{"formula": "a-SiO2 capped with 2.1 trimethylsiloxy and 2.1 OH groups per nm²", "case": "Cl atom (in BCl2; bonded to B; one of 2 alike) of reacted BCl3 (split into CH3BCl2 (with CH3 from the slab, with no bond to the surface) and Cl (on Si)), surface concentration Γ = 0.69 nm⁻²", "xc": "r²SCAN ΔSCF on r²SCAN+rVV10 geometries", "remark": "not checked against measurements; one small patch, and a learned potential made the glass; the surface is metastable, as it has a lower form; other products may be lower", "Cl 2p3/2 binding energy shift relative to Cl bonded to B in gas-phase BCl3 [eV]": -1.79, "initial-state term of ΔEB(Cl 2p3/2) relative to Cl attached to B in BCl3 gas [eV]": -0.81, "final-state relaxation contribution to the Cl 2p3/2 chemical shift from chlorine bonded to boron in the free BCl3 molecule [eV]": -0.98}
{"formula": "hydroxylated (-111) face of monoclinic-phase ZrO2 bearing 4.5 bridging OH groups per square nanometer", "case": "Cl atom (bonded to Zr of the surface; accepting an H bond from O) of intact adsorbed Si(nPr)Cl3, surface concentration Γ = 0.75 nm⁻²", "xc": "r²SCAN ΔSCF on r²SCAN+rVV10 geometries", "remark": "not checked against measurements; partly dissociated, with a bond stretched by over 18%; at best metastable, as a reacted form is lower; a bond of the surface opens", "Cl 2p3/2 binding energy shift referenced to Cl bonded to Si in gaseous Si(nPr)Cl3 [eV]": -2.98, "initial-state part of the Cl 2p3/2 shift (relative to Cl bonded to Si in gaseous Si(nPr)Cl3) [eV]": -1.25, "final-state (screening) part of the Cl 2p3/2 shift (relative to Cl bonded to Si in gaseous Si(nPr)Cl3) [eV]": -1.73}
{"formula": "am-HfO2 with a surface OH concentration of 6.7 per nm²", "case": "Cl atom (bonded to Si, and to Hf of the surface; one of 2 alike) of intact adsorbed SiMe2Cl2, surface concentration Γ = 0.84 nm⁻²", "xc": "r²SCAN ΔSCF on r²SCAN+rVV10 geometries", "remark": "not checked against measurements; one small patch, and a learned potential made the glass; at best metastable, as a reacted form is lower; a bond of the surface opens", "core-level Cl 2p3/2 binding-energy shift (relative to Cl bonded to Si in gaseous SiMe2Cl2) [eV]": -2.89, "initial-state part of the Cl 2p3/2 shift (relative to Cl bonded to Si in gaseous SiMe2Cl2) [eV]": -1.27, "final-state (screening) part of the Cl 2p3/2 shift (relative to Cl bonded to Si in gaseous SiMe2Cl2) [eV]": -1.62}